Q: What does PBE+D3(BJ) give for Si2GeO6 (#21) (-2% isotropic strain within the (010) plane)?
A: The average electron effective mass is 0.55 mₑ.